DFT results

Task: estimate the HSE06 hybrid DFT result for CsIBr6 (space group C2/m, no. 12).
Answer: calculated minimum direct band gap 1.89 eV, calculated electronic band gap E_g with SOC included 1.72 eV and calculated E_g^dir (with SOC) 1.72 eV

Q: What does r2SCAN meta-GGA give for SrAu3Be (space group P4/nmm)?
A: The unscreened free-electron (Drude) plasma energy is 5.50 eV, the lowest of the three principal unscreened plasma energies is 4.77 eV, the negative of the ratio of the real to the imaginary part of the permittivity at 633 nm is 0.50, the solar absorptance of an opaque sample is 35 %, the visible light transmittance of a 10 nm film is 26 % and the width of the photon-energy range with hyperbolic dispersion is 0.00 eV.